RPBE-D3//r2SCAN+rVV10 run on ClF3 on hydroxylated monoclinic HfO2(001) with 7.6 bridging OH per nm², coverage 0.95 per nm², reacted: split into F2Cl (on Hf and O) and F (on Hf), 1 Cl-F bond opened (remark: not checked against measurements; other products may be lower) finished: energy change on reactive adsorption of the gas-phase molecule (negative if exothermic) = -1.78 eV
r2SCAN+rVV10 run on O3 adsorbed on a bare GaP(110) slab, coverage 0.80 per nm², reacted: split into O (on Ga and P), PO (with P from the surface, on Ga) and O (on Ga), 2 O-O bonds opened (remark: this method missed its lab check) finished: energy change on reactive adsorption of the gas-phase molecule (negative if exothermic) = -10.99 eV
HSE06-D3//r2SCAN+rVV10 run on NF3 adsorbed on Si0.5Ge0.5(100) with OH on the Si and H on the Ge of each dimer, on alternate sides of the row, coverage 0.82 per nm², reacted: split into NF2 (on Ge) and F (on Si), 1 F-N bond opened (remark: not checked against measurements; one random arrangement of the alloy; other products may be lower) finished: energy change on reactive adsorption of the gas-phase molecule (negative if exothermic) = -3.29 eV
RPBE-D3//r2SCAN+rVV10 run on HNMe2 adsorbed on hydroxylated α-Al2O3(0001), with 5.1 terminal OH and 5.1 bridging OH per nm², coverage 0.73 per nm², reacted: C2H8N (with H from the surface, unbound) (remark: not checked against measurements; other products may be lower) finished: energy change on reactive adsorption of the gas-phase molecule (negative if exothermic) = -1.86 eV
rev-vdW-DF2//r2SCAN+rVV10 run on hexafluoroacetylacetone (enol) adsorbed on hydroxylated bixbyite In2O3(111), with 3.4 bridging OH per nm², coverage 0.56 per nm², reacted: split into C5HO2F6 (on In) and H (on O), 1 O-H bond opened (remark: not checked against measurements; other products may be lower) finished: energy change on reactive adsorption of the gas-phase molecule (negative if exothermic) = -1.48 eV
ωB97M-V//r2SCAN+rVV10 run on HBr adsorbed on GaN(10-10), with one OH on each top Ga and one H on each top N, coverage 1.01 per nm², reacted: split into Br (unbound) and H (on O), 1 Br-H bond opened (remark: not checked against measurements; other products may be lower) finished: energy change on reactive adsorption of the gas-phase molecule (negative if exothermic) = -0.98 eV
RPBE-D3//r2SCAN+rVV10 run on SiHCl3 on the clean wurtzite ZnO(10-10) surface, coverage 0.75 per nm², reacted: split into SiHCl2 (on O and Zn) and Cl (on Zn), 1 Si-Cl bond opened (remark: not checked against measurements; other products may be lower) finished: energy change on reactive adsorption of the gas-phase molecule (negative if exothermic) = -2.49 eV
r2SCAN+rVV10 run on SiF4 adsorbed on bare TiN(111), ending in Ti, coverage 1.08 per nm², reacted: split into SiF3 (on Ti) and F (on Ti), 1 Si-F bond opened (remark: this method missed its lab check; the slab's magnetism is unchecked; the slab's magnetism is probably much exaggerated; other products may be lower) finished: energy change on reactive adsorption of the gas-phase molecule (negative if exothermic) = -3.04 eV
ωB97M-V//r2SCAN+rVV10 run on ZrCl4 adsorbed on bare Si(111), with adatoms and rest atoms (2×2), coverage 0.65 per nm², reacted: split into ZrCl3 (on Si) and Cl (on Si), 1 Zr-Cl bond opened (remark: the same calculation in r2SCAN+rVV10 missed its lab check; other products may be lower) finished: energy change on reactive adsorption of the gas-phase molecule (negative if exothermic) = -1.95 eV